Calculated properties

rMS-RPBEl gives Pd₃Sc₂Y (space group P4/mmm) a V/N of 19.3 A^3/atom.
r²SCAN gives Co4Fe2AlGa (space group P4/mmm) (1 + 1 superlattice) a V/N of 11.4 A^3/atom.
r²SCAN predicts that Y₂CS (space group R3m) has a V/N of 19.2 A^3/atom.
r²SCAN+D3(BJ)-ATM gives Pd3Cu2 (space group R-3m) a V/N of 13.6 A^3/atom.